crystal, space group, functional, isotropic shear modulus μ (Hill approximation) [GPa], Hill-averaged Young's modulus [GPa], elastic constant C11 [GPa], elastic constant C12 [GPa], elastic constant C13 [GPa], elastic constant C33 [GPa]
RbScCdBr6, P312, MACE-MPA-0 (machine-learned potential), 4.29, 11.26, 24.45, 10.92, 5.91, 9.13